WHfTe3S (Cm) | BEEF-vdW (remark: doubtful: the cell and its end members may not have kept one structure) | energy of mixing from WHfTe4 and WHfS4 in the Cm structure 23.19 meV/atom